orthorhombic Li₃Sc₃Ag₃Al₂Ga in Imm2 by r2SCAN-L -> mixing energy relative to LiScAgAl and LiScAgGa in the F4̄3m structure -0.373 meV atom⁻¹